First-principles data

B2GP-PLYP-D3(BJ)//ωB97X-D3(BJ) predicts that the gas-phase dissociative ionization e⁻ + Mo(tBu)F5 → MoF5⁺ + tBu + 2 e⁻ (remark: not checked against measurements) has a thermochemical reaction threshold ΔE(0 K) of 11.05 eV. r2SCAN+rVV10//rev-vdW-DF2 gives the reaction SiHF* → SiH* + F* on Si-terminated C54-TiSi2(111) precovered with 17.6 Si per nm² (1.36 nm² cell) (remark: not checked against measurements; the surface itself rearranges; the layer rearranges into a lower form than its reference; an adsorbed state may be short-lived; the layer has a lower arrangement that the search missed; the search may have missed a lower arrangement of the layer) a reaction energy with each species adsorbed separately of 0.08 eV. r2SCAN+rVV10 predicts that layer-ordered wurtzite AlN with Sc on 33.3% of cation sites, all in every second (0001) cation layer (stress-free, Al32Sc16N48 cell, single domain) has a clamped-ion piezoelectric coefficient e33 of -0.55 C m⁻², an ionic contribution to the piezoelectric coefficient e33 of 2.50 C m⁻² and a C33 (clamped-ion) of 365 GPa. PBEsol predicts that the band of the Ge-Cl stretch of Cl bonded to Ge (one mode per cell) at the reacting site before the step Cl* + H* → HCl(g) (at the two atoms of one dimer (Ge-Cl and Ge-H)) on otherwise uncovered (001) face of silicon in its 2×1 reconstruction (2.4 nm² cell) (remark: not checked against measurements; rough, from few k-points) has an in-plane infrared intensity Ix + Iy per cell of 31 km/mol. transition-state theory on optB88-vdW//r2SCAN+rVV10 predicts that the reaction Hf(NMe2)4 → C8H23HfN4* + H* (by C-H scission; Hf(NMe2)4 = tetrakis(dimethylamido)hafnium) at a full inhibitor layer of methoxytrimethylsilane (bound by SiMe3(OMe) → SiC4H11O* + ½ H2; 2.5 per nm²), less one molecule per cell, on bare Ru(0001) (1.57 nm² cell, gas at 10 Pa) (remark: not checked against measurements; a higher saddle may lie on the way; an unconfirmed saddle; no path to this product was searched; the inhibitors move aside, over an unknown barrier; with estimated vibrations) has a decadic logarithm of the reverse reaction rate constant, k in s⁻¹, at 250 °C of 4.9. RPBE-D3//r2SCAN+rVV10 gives AlCl3 adsorbed on GaN(0001), with H on three in four of the top Ga atoms (coverage 0.95 per nm², intact) (remark: not checked against measurements; partly dissociated, with a bond stretched by over 18%; the slab has an unscreened polarization field; a bond of the surface opens) an adsorption energy with respect to 1/2 Al2Cl6(g) of -1.40 eV. transition-state theory on HSE06-D3(BJ)//r2SCAN+rVV10 gives the reaction O-H* + Ru(tmm)(CO)3 → O-Ru(CO)3(tmm·H)* (Ru(tmm)(CO)3 = tricarbonyl(trimethylenemethane)ruthenium) at a full inhibitor layer of butanethiol (bound by BuSH + OH* → C4H9S* + H2O; 3.3 per nm²) on amorphous HfO2 surface bearing 6.7 OH groups per nm² (1.19 nm² cell, gas at 10 Pa) (remark: not checked against measurements; from a constrained structure, not a true saddle; one patch of a glass that a learned potential made; the product can fall back, so it assumes a further step that takes 1 s; the true top may be higher; with estimated vibrations) a log10 of net reaction events per site per second at 150 °C, disregarding competing reactions of -27.8, a log10 of net reaction events per site per second at 250 °C, disregarding competing reactions of -25.3 and a log10 of net reaction events per site per second at 350 °C, disregarding competing reactions of -23.5. HSE06 ΔSCF on r2SCAN+rVV10 geometries gives an Al atom (bonded to H and 2 C, and to O of the surface) of intact adsorbed AlHMe2 on amorphous SiO2 bearing 4.1 OH groups per square nanometer (coverage 0.69 per nm²) (remark: its lab check passed, but had no case like this; one small patch, and a learned potential made the glass; the surface is metastable, as it has a lower form; its calibration, in a metal, may not carry over; at best metastable, as a reacted form is lower) an Al 2p3/2 BE (vs. E_vac of the adsorbate-free surface, one-point calibration to experiment) of 78.12 eV.